We ran DFT (r2SCAN) on orthorhombic MnAlSi<sub>2</sub> (Cmcm, #63) and found that its calculated density is 3.76 g/cm³, its energy above the convex hull of competing phases is 208 meV per atom, its cohesive energy is 4.07 eV per atom and its DOS at E<sub>F</sub> is 0.39 per eV per atom. When Bi2IrO5 (C2/m) is calculated with r2SCAN+rVV10, the largest atom-resolved magnetic moment is 0.31 Bohr magnetons, the J<sub>s</sub> is 0.00 T, the modulus of the electron spin polarization P(E<sub>F</sub>) is 0.00 % and the min(E<sub>non</sub>-FM) − E<sub>FM</sub> is -18 meV per magnetic atom.